formula & symmetry & system & functional & remark & result & measured \\
\hline
In$_{2}$Al$_{4}$PSb$_{5}$ & #1 & neutral In-site vacancy ($\mathrm{V_{In}}$) (next to 1 P and 3 Sb), 24-atom cell, from the pure elements & DFT (PBEsol) & doubtful & defect formation energy 2.35 eV & - \\
(100)-oriented BeZn$_{3}$Te$_{4}$ surface & #121 & 14.9 Å film & HSE06 hybrid DFT & - & computed smallest direct gap 1.803 eV & - \\
beta-iron disilicide & - & Os on the Fe site ($\mathrm{Os_{Fe}}$) (site 2 of 2), 1 in 8 & evGW0@PBEsol & - & computed widest gap near the Fermi level 1.136 eV; computed gap between filled and empty levels 1.136 eV & undoped FeSi2 (β, Cmce): band gap 0.87 eV (pseudo-direct, approximate) \\
(101)-oriented Rb$_{2}$PdBr$_{4}$Cl$_{2}$ surface & #139 & 5.9 Å film & r2SCAN meta-GGA & - & electron affinity 5.32 eV & - \\
ScFeAl & #38 & - & r2SCAN meta-GGA & - & density of states within about 0.4 eV of the Fermi level 0.644 states/eV per atom; spin polarisation near the Fermi level -30.68 %; largest spin moment on one atom 2.540 μB & - \\
(001)-oriented TaAl surface & #141 & 10.7 Å film & HSE06 hybrid DFT & doubtful: it includes the strain energy of another functional's geometry & surface energy 1.94 J/m² & - \\
Co2AgCu & I4/mmm & (100) surface, 3.6 Å film & r2SCAN meta-GGA & doubtful & spin polarisation near the Fermi level -35.48 % & - \\
LaNb$_{2}$Al$_{4}$ & #139 & neutral La-site vacancy ($\mathrm{V_{La}}$), 28-atom cell & r2SCAN meta-GGA & - & density of states within about 0.4 eV of the Fermi level 0.657 states/eV per atom & - \\
Cd2SnSe4 & I-42m & Al substituting for Cd, 1 in 10 & r2SCAN meta-GGA & - & lattice constant a 5.986 Å; lattice constant c 11.50 Å; mean distance from the doped site to its 4 nearest neighbours 2.416 Å; change in volume per atom -1.908 % & - \\
CuAu-ordered copper indium disulfide & - & Co on the In site ($\mathrm{Co_{In}}$), 1 in 8 & r2SCAN+rVV10 & doubtful: the moment doesn't fit the electron count, so bands are partly filled on this k-mesh & net spin moment of the cell 2.889 μB; largest spin moment on one atom 2.294 μB & - \\
(110)-oriented BaSr$_{4}$Ca surface & #123 & 13.3 Å film & PET-MAD-S 1.6 (machine-learned potential) & doubtful: the cells may differ in a second way, such as a distortion that only some of them made, so their differences needn't come from the stated change & surface energy 0.38 J/m² & - \\
ZrSn$_{3}$S$_{5}$BrTe$_{2}$ & #1 & middle pair & r2SCAN+SOC & doubtful: it includes the strain energy of another functional's geometry & interaction energy of the pair (negative for attraction) -0.300 eV & - \\
ScIn2AlN4 & I-4 & (100) surface, 7.2 Å film & r2SCAN+D3(BJ) & - & work function 5.55 eV & - \\
Ti$_{4}$BN$_{2}$ & #63 & - & r2SCAN+D3(BJ)-ATM & - & density of states within about 0.4 eV of the Fermi level 0.434 states/eV per atom & - \\
CaAg3In & I4mm & (100) surface, 8.2 Å film & N12 & - & computed band gap 0.00 eV & - \\
lanthanum orthotantalate & #36 & Ce on the Ta site ($\mathrm{Ce_{Ta}}$), 1 in 4 & r2SCAN meta-GGA & - & computed widest gap near the Fermi level 1.647 eV; computed gap between filled and empty levels 0.811 eV & - \\
Cu$_{5}$Ge & #12 & - & r2SCAN+SOC & doubtful: it includes the strain energy of another functional's geometry & energy of formation 0.02 eV per atom & - \\
(110)-oriented CuAsO$_{4}$ surface & #109 & 6.7 Å film & HSE06 hybrid DFT & - & computed smallest direct gap 1.616 eV & - \\
NbSe2H & R3m & - & optB88-vdW & - & volume 17.4 Å³ per atom & - \\
In$_{3}$GaTe$_{2}$Se$_{2}$ & #6 & freestanding sheet, 1 layer & MVS & - & computed smallest direct gap 2.098 eV & - \\
Hf$_{2}$TaNbO$_{8}$ & #35 & neutral O-site vacancy ($\mathrm{V_{O}}$) (site 4 of 4), 24-atom cell, from the pure elements & HSE06 hybrid DFT & doubtful: it includes the strain energy of another functional's geometry & defect formation energy 4.86 eV & - \\
Ga$_{6}$Te$_{3}$SeS$_{2}$ & #8 & freestanding sheet, 1 layer & r2SCAN+D3(BJ) & - & mean distance to the nearest neighbour 2.451 Å; height between the outermost atoms 5.364 Å; lattice constant a 3.878 Å; lattice constant b 22.46 Å & - \\
(001)-oriented Ca$_{3}$Cu$_{4}$Ga$_{4}$ surface & #217 & 11.1 Å film & DFT (PBEsol) & - & surface energy 1.33 J/m² & - \\
D019 yttrium trialuminide & #194 & Si on the Al site ($\mathrm{Si_{Al}}$), 1 in 18 & DFT-LDA & - & density of states within about 0.4 eV of the Fermi level 0.287 states/eV per atom & - \\
TaB & Cmcm & - & DFT-LDA & - & density of states within about 0.4 eV of the Fermi level 0.214 states/eV per atom & - \\
cubic titanium trialuminide & - & Ga on the Al site ($\mathrm{Ga_{Al}}$), 1 in 48 & TM & - & density of states within about 0.4 eV of the Fermi level 0.531 states/eV per atom & - \\
(100)-oriented VFePtPd surface & #119 & 3.8 Å film & r2SCAN meta-GGA & - & density of states within about 0.2 eV of the Fermi level 0.809 states/eV per atom; spin polarisation near the Fermi level -4.44 %; largest spin moment on one atom 3.326 μB & - \\
hafnium dioxide & #137 & Er on the Hf site ($\mathrm{Er_{Hf}}$), 1 in 8 & r2SCAN meta-GGA & - & substitution energy 2.26 eV & - \\
(11$\bar{2}$0)-oriented TiVMo$_{2}$N$_{4}$ surface & #187 & 7.0 Å film & WC & doubtful: it includes the strain energy of another functional's geometry & surface energy 3.05 J/m² & - \\
K$_{8}$Au$_{2}$TeCl$_{5}$ & #65 & far pair & HSE06 hybrid DFT & doubtful: it includes the strain energy of another functional's geometry & interaction energy of the pair (negative for attraction) -0.383 eV & - \\
Hg$_{2}$Mo$_{2}$NiIr$_{3}$ & #107 & - & SG4 & - & volume 15.3 Å³ per atom & - \\
CsHgBrI$_{2}$ & #11 & - & DFT-LDA & doubtful & hole mass (harmonic mean over directions) 1.862 m_e & - \\